Calculated properties

With rev-vdW-DF2, we obtain for the transition state for diffusion of H into the Cu(100) surface (the most weakly bound atom of an adsorbed layer of 15.4 H atoms/nm² (9 per cell), with the others left on the surface, between its most stable site on the surface and that up to 2.15 Å deep) (remark: the saddle leads to a state with another adatom moved) a z(H) − z(top atoms of clean surface) of -0.65 Å, a shortest H–Cu distance of 1.69 Å, a r(H···H) to the closest other H in the layer of 2.44 Å and a Bader charge of the hydrogen atom of -0.24 e.
With rev-vdW-DF2, we obtain for atomic hydrogen on W(100) (1.2 H atoms/nm², most stable site) a z(H) − z(top atoms of clean surface) of 1.42 Å, a shortest H–W distance of 1.92 Å and a Bader charge of the hydrogen atom of -0.43 e.